Simulation summary

At the r2SCAN+rVV10 level, the band of the Hf-O stretch of OH bonded to Hf (one mode per cell) at the reacting site before the step O-H* + Si2Cl6 → O-Si(SiCl3)Cl2* + HCl (SiCl3 = trichlorosilyl) on hydroxylated monoclinic HfO2(-111), with 2.3 terminal OH and 2.3 bridging OH per nm² (1.3 nm² cell) (remark: such values missed their lab check in r2SCAN+rVV10; less sure, as it couples to atoms that were held) shows a band position (harmonic approximation) of 540 1/cm.